Simulation summary

| Compound | Space group | Case | Theory | Result | experimental value |
|---|---|---|---|---|---|
| Ta2O5 | Cmmm | uniaxial [100] strain of -1.5% | GGA-PBE | lowest optical phonon frequency at Γ (imaginary shown as negative) -30.56 cm-1; average high-frequency dielectric constant 5.435; zero-frequency electronic refractive index (directional average) 2.331 | unstrained Ta2O5 (phase not stated): electronic permittivity 4.84 (from refractive index squared), refractive index 2.28 (at 400 nm) |
| Fe13Co3 | P4/mmm | - | r2SCAN meta-GGA | mean atomic volume 11.5 Å³/atom | - |